Calculated properties

## Si7O4N2 (space group P21)
DFT (r2SCAN) results
mean atomic volume: 14.5 A^3/atom